formula	space group	case	method	remark	γ_surf [J/m2]
Ta3B (11-26)	R-3c	-	r2SCAN meta-GGA	-	2.60
Au2AgPb (111)	Fm-3m	-	r2SCAN+rVV10	-	0.79
MnGeSb2 (213)	I-42d	-	r2SCAN+rVV10	may be polar	0.75
Y4MgIrSi2 (411)	I4/mcm	-	r2SCAN meta-GGA	-	1.16
Ra2BaWO6 (210)	Fm-3m	-	r2SCAN meta-GGA	perhaps lowered by a distortion	0.65
NbNiSi	Cmcm	(001) surface	r2SCAN meta-GGA	-	2.43
Li2Hf2RhPtAlSn (01-15)	R3m	-	r2SCAN meta-GGA	may be polar	1.69
SrLa5Ni2N6	P4mm	(001) surface	r2SCAN meta-GGA	-	0.84
MgNb2N4 (111)	Fd-3m	-	r2SCAN meta-GGA	-	1.58
MnFe2Pd	Immm	(103) surface	r2SCAN meta-GGA	-	2.01
CoBr2 (011)	Pnnm	-	r2SCAN+rVV10	-	0.28
V6Sn2C (11-20)	P-3m1	-	DFT (PBEsol)	-	1.94
Sc2PtAl	P4/mmm	(101) surface	r2SCAN meta-GGA	perhaps lowered by a distortion	1.46
AgH2F3 (10-2)	C2/c	-	r2SCAN meta-GGA	-	0.16
CsBaAs (111)	F-43m	-	r2SCAN meta-GGA	may be polar	0.23
AgPbSnSbTe4 (010)	Pmmm	-	r2SCAN meta-GGA	-	0.19
NaNi4O8 (001)	C2/m	-	r2SCAN meta-GGA	-	0.50
PdGeO4 (321)	I41md	-	r2SCAN meta-GGA	may be polar	1.60
HgZnS2	I-42d	(110) surface	r2SCAN+rVV10	-	0.52
FePd2Au (100)	P4/mmm	-	r2SCAN meta-GGA	-	1.69
Ra2Ge (110)	Fm-3m	-	r2SCAN meta-GGA	-	0.41
Ti2WB2C2 (10-10)	P-6m2	-	r2SCAN meta-GGA	-	2.84
Fe4CoSiB2 (103)	I4/mcm	-	r2SCAN meta-GGA	-	2.35
BeZnP2 (041)	Cmcm	-	r2SCAN meta-GGA	-	0.48